sodium neodymium osmium oxide (NaNd2OsO6) (P2_1/c, #14) by r²SCAN → maximum altermagnetic spin splitting 0.07 eV, mean altermagnetic band splitting 0.014 eV, energy of the lowest non-altermagnetic order relative to the lowest altermagnetic order -0.2 meV per magnetic atom